Simulation summary

Within MACE-MPA-0 (machine-learned potential), a (100)-oriented Ag7Cu2 surface in No. 2 (19.2 Å film) (remark: doubtful: a label or description may not fit the structure that was computed) is found to have a surface energy γ of 0.92 J m⁻².
Rh4Co in No. 87 was studied in vdW-DF-C09, where its DOS within ~0.2 eV of E_F equals 1.427 states/eV per atom, its spin polarisation near the Fermi level equals -3.79 % and its max. atomic spin moment m_s equals 1.548 Bohr magnetons.
A neutral Mn-site vacancy in Mn2GeI6 in No. 162 (27-atom cell) was studied in HSE (remark: not the ground state), where its computed largest eigenvalue gap in the neighborhood of the Fermi level equals 2.709 eV, its computed E_LUMO − E_HOMO equals 0.000 eV, its net spin magnetisation per cell equals 23 Bohr magnetons and its max. atomic spin moment m_s equals 4.531 Bohr magnetons.
a (11-20)-oriented CsMnBiCl6 surface in No. 149 (10.2 Å film) was studied in HISS, where its E_vac − E_CBM equals 3.26 eV.
Within r2SCAN+SOC, a Li dopant on an Ag site in Mg3Ag2Ga9 in No. 71 (16.7% Li) is found to have a DOS within ~0.4 eV of E_F of 0.270 states/eV per atom.
Within r²SCAN, a neutral Ni-on-Zn antisite (site 3 of 3) in Ni4AuZn3 in Pmma (32-atom cell) is found to have a DOS within ~0.4 eV of E_F of 0.732 states/eV per atom.
Within optB88-vdW, a neutral Ga-site vacancy (4-fold site) in LaRuNiGa2 in No. 129 (30-atom cell, from the pure elements) (remark: doubtful: it includes the strain energy of another functional's geometry) is found to have an E_f of 1.60 eV.
BaSrMgH6 in No. 156 was studied in LDA, where its energy at which optical absorption first reaches 10 per micrometre equals 3.289 eV, its reflectance (589 nm) equals 18.29 %, its n(589 nm) equals 2.494, its optical extinction coefficient at a wavelength of 589 nm equals 0.000, its n(193 nm) equals 1.696 and its optical extinction coefficient at a wavelength of 193 nm equals 1.576.
Within SevenNet-l3i5 (machine-learned potential), a Ga dopant on an Al site (site 1 of 5) in Sr2AuAl7 in No. 99 (1 in 28) is found to have a substitution energy of -0.24 eV.
A neutral Te-site vacancy (site 4 of 5) in Zn8SeTe7 in No. 8 (32-atom cell) was studied in r²SCAN, where its average outward breathing displacement of the defect's nearest neighbours equals -0.091 angstrom and its largest displacement magnitude among host-lattice atoms equals 1.241 angstrom.
La4HfTi2O12 in No. 148 was studied in PBEsol+U (remark: doubtful: it includes the strain energy of another functional's geometry), where its ΔE_mix vs. R-3 La4Ti3O12 and R-3 La4Hf3O12 equals 9.197 meV atom⁻¹.
Within r²SCAN, neutral antisite Fe on the Pt sublattice in Fe4RhPt in No. 216 (24-atom cell, from the pure elements) is found to have an E_f of 0.98 eV.
Within r²SCAN, a Mn dopant on a vanadium site in B2 VRu (1 in 16) is found to have a spin polarisation near the Fermi level of 56.05 % and a max. atomic spin moment m_s of 3.884 Bohr magnetons.
Within r²SCAN, a neutral P-site vacancy (site 2 of 2) in RhAsP in No. 1 (36-atom cell, from the pure elements) is found to have an E_f of 3.07 eV.
Within rVV10, ScSbSeTe2 in No. 12 is found to have a lowest zone-centre optic mode frequency (negative when imaginary) of 39.25 1/cm.
a (100)-oriented NbNiSi surface in No. 129 (3.5 Å film) was studied in MACE-MPA-0 (machine-learned potential), where its surface energy γ equals 2.37 J m⁻².